Within HSE06, NaGaO2 (R-3m) (wavelength: 589) is found to have a refractive index at 589 nm on HSE06's bands of 1.77 and a birefringence at 589 nm on HSE06's bands of 0.068.
SrSc<sub>2</sub>Te<sub>4</sub> (Pnma) was studied in r²SCAN+rVV10, where its density equals 5.31 g/cm³, its energy above competing phases equals -7 meV/atom and its cohesive energy equals 4.51 eV/atom.